{"compound": "monoclinic Cs2P4S11", "space_group": "C2", "method": "r2SCAN", "energy of formation [eV per atom]": -0.58}